Q: What does r2SCAN with the coupling to phonons give for Sc4GeS3 (space group I4/mmm)?
A: The linear specific heat coefficient γel (r2SCAN, incl. any SOC correction) is 9.12 mJ/(mol K²).

Q: What does r2SCAN with the coupling to phonons give for Sm2Dy3Ga4 (space group P21/c)?
A: The linear specific heat coefficient γel (r2SCAN, incl. any SOC correction) is 21.47 mJ/(mol K²).